SevenNet-l3i5 (machine-learned potential) predicts that SrPdSb (I4_1md, no. 109) has an incompressibility of 60 GPa. SevenNet-l3i5 (machine-learned potential) predicts that Zr2TiPd3GeSi2 (Imm2) has an incompressibility of 134 GPa. PBEsol gives Zr2Pd2AlSb (I-42d, no. 122) an incompressibility of 131 GPa. MEAM (force field) predicts that Co3Pd (P6_3/mmc, no. 194) has an incompressibility of 269 GPa. SevenNet-0 (machine-learned potential) gives YTaN2O (Pmc2_1, no. 26) an incompressibility of 171 GPa. PET-MAD-S 1.6 (machine-learned potential) gives Li5CaZn5Sn (Cm, no. 8) an incompressibility of 33 GPa. PET-OMat-S (machine-learned potential) predicts that Mn3Fe6Co2Ni4 (P-1, no. 2) has an incompressibility of 90 GPa. PBEsol predicts that CaO4 (P2/m, no. 10) has an incompressibility of 45 GPa. PBEsol predicts that TaZn3 (P6_3/mmc, no. 194) has an incompressibility of 147 GPa. PET-MAD-S 1.6 (machine-learned potential) gives ZrPd2Cu (I4/mmm, no. 139) an incompressibility of 149 GPa. PET-MAD-S 1.6 (machine-learned potential) predicts that Pb4MgSe5 (I4, no. 79) has an incompressibility of 44 GPa. HSE06 gives CaScMg4Cu4 (P-1, no. 2) an incompressibility of 51 GPa.